First-principles data

crystal	symmetry	method	formation energy [eV per atom]
MoTaS<sub>4</sub>	Pmma	HSE06+D3(BJ)	-1.2